{"formula": "Si2Ti", "sg": "Fddd", "case": "O hopping between interstitial positions, with a the shortest axis and c the longest, in the fastest direction, along [100]", "xc": "PBEsol + harmonic transition-state theory on rescaled r2SCAN geometries and vibrations", "remark": "not checked against measurements; reaching this path from the most stable site may cost more", "log10 diffusivity (m²/s, T = 100 °C)": -13.5, "log10 diffusivity (m²/s, T = 400 °C)": -10.3, "log10 diffusivity (m²/s, T = 800 °C)": -8.9, "Arrhenius activation energy E_a of diffusion at 400 °C [eV]": 0.52, "log₁₀ of the diffusivity prefactor in m²/s at 400 °C": -6.4}